Computed values

We ran r2SCAN+rVV10 shifted to the HSE06 gap on the rubidium potassium nickel hydride RbKNiH6 (space group P3m1) and found that its refractive index in the long-wavelength limit is 1.80, its electronic contribution to the dielectric constant is 3.22, its real refractive index (589 nm) is 1.85, its static electronic birefringence is 0.038, its birefringence at 589 nm is 0.048 and its Abbe's number is 18. When La5O4(SeO3)2Br3 (space group C2/m) is calculated with r2SCAN shifted to the HSE06 gap, the refractive index in the long-wavelength limit is 1.95, the electronic contribution to the dielectric constant is 3.81, the real refractive index (589 nm) is 1.99, the static electronic birefringence is 0.087, the birefringence at 589 nm is 0.093 and the Abbe's number is 34. When Zr2ON2 (space group P1) is calculated with r2SCAN shifted to the HSE06 gap, the refractive index in the long-wavelength limit is 2.57, the electronic contribution to the dielectric constant is 6.61, the real refractive index (589 nm) is 2.70, the static electronic birefringence is 0.038, the birefringence at 589 nm is 0.049 and the Abbe's number is 15. We ran r2SCAN shifted to the HSE06 gap on the calcium ruthenium iridium oxide Ca2RuIrO6 (space group C2/m) and found that its refractive index in the long-wavelength limit is 2.74, its electronic contribution to the dielectric constant is 7.51, its real refractive index (589 nm) is 3.00, its static electronic birefringence is 0.791, its birefringence at 589 nm is 1.002 and its direct absorption edge (α = 1 μm⁻¹) is 1.72 eV. We ran r2SCAN+U shifted to the HSE06 gap on LiV4O10 (space group P1) and found that its refractive index in the long-wavelength limit is 2.05, its electronic contribution to the dielectric constant is 4.19, its real refractive index (589 nm) is 2.25, its static electronic birefringence is 0.191, its birefringence at 589 nm is 0.444 and its direct absorption edge (α = 1 μm⁻¹) is 2.19 eV. We ran r2SCAN shifted to the HSE06 gap on double perovskite Ca2LaRuO6 and found that its refractive index in the long-wavelength limit is 2.21, its electronic contribution to the dielectric constant is 4.90, its real refractive index (589 nm) is 2.34, its static electronic birefringence is 0.053, its birefringence at 589 nm is 0.083 and its Abbe's number is 10. We ran r2SCAN shifted to the HSE06 gap on Ba2Ga(OH)7 (space group C2/c) and found that its refractive index in the long-wavelength limit is 1.66, its electronic contribution to the dielectric constant is 2.76, its real refractive index (589 nm) is 1.68, its static electronic birefringence is 0.005, its birefringence at 589 nm is 0.005 and its Abbe's number is 58. We ran r2SCAN shifted to the HSE06 gap on the barium rhodium oxide Ba2Rh3O8 (space group C2/m) and found that its refractive index in the long-wavelength limit is 2.80, its electronic contribution to the dielectric constant is 7.84, its real refractive index (589 nm) is 2.69, its static electronic birefringence is 0.778, its birefringence at 589 nm is 1.592 and its direct absorption edge (α = 1 μm⁻¹) is 1.66 eV.